Computed values

ωB97M-V/SMD//B3LYP-D4 with no outer waters gives aqueous [Sr(C4H4O6)(OH)(H2O)5]⁻ (distorted pentagonal bipyramidal, singlet, ligand bound by 1 carboxyl O, protonated at alcohol O ×2; ligand, in any protonation state: L-tartrate) a Wiberg bond order from Sr to the ligand's carboxyl O of 0.07, a Wiberg bond order from Sr to hydroxide of 0.07, a lowest Wiberg bond order from Sr to water of 0.04 and a highest Wiberg bond order from Sr to water of 0.06.